Computed values

| Crystal | Symmetry | Case | Functional | δIS (Ir, rel. to Ir metal) [mm/s] |
|---|---|---|---|---|
| La8IrCu2 | C2/m | 193Ir Mössbauer spectrum | DFT-r2SCAN | 3.80 |
| Cu3 Ir4 O12 | No. 204 | 193Ir Mössbauer spectrum | DFT-r2SCAN | -0.87 |
| Ir1 Sb2 Sr1 | No. 71 | 193Ir Mössbauer spectrum | r²SCAN+rVV10 | -0.63 |
| Bi1 Ir1 O6 Rh1 | No. 102 | 193Ir Mössbauer spectrum | DFT-r2SCAN | -0.62 |
| Cu1 Ir1 Rh1 Zr1 | No. 47 | 193Ir Mössbauer spectrum | DFT-r2SCAN | 0.68 |
| ScZrFeIr | F-43m | 193Ir Mössbauer spectrum | DFT-r2SCAN | 2.12 |
| F11 Ir2 Tl1 | No. 72 | 193Ir Mössbauer spectrum | DFT-r2SCAN | -0.56 |
| SrCoIrB2 | I-4m2 | 193Ir Mössbauer spectrum | DFT-r2SCAN | 1.23 |
| Ru2IrGa3 | P4/mmm | 193Ir Mössbauer spectrum | DFT-r2SCAN | -1.16 |
| B3 Ir1 Nb1 | No. 63 | 193Ir Mössbauer spectrum | DFT-r2SCAN | -0.98 |
| RhIrBi6 | P-1 | 193Ir Mössbauer spectrum | r²SCAN+rVV10 | -0.57 |
| Al1 Ir2 Sc1 | No. 123 | 193Ir Mössbauer spectrum | DFT-r2SCAN | 0.15 |
| Ir1 La4 Pt1 | No. 12 | 193Ir Mössbauer spectrum | DFT-r2SCAN | 3.33 |
| Ba1 In1 Ir1 O6 | No. 149 | 193Ir Mössbauer spectrum | DFT-r2SCAN | 1.60 |
| Ba1 Ir1 Sr3 | No. 4 | 193Ir Mössbauer spectrum | r²SCAN+rVV10 | 2.94 |
| V3NiIr2Ga2Al | Amm2 | 193Ir Mössbauer spectrum | DFT-r2SCAN | 1.09 |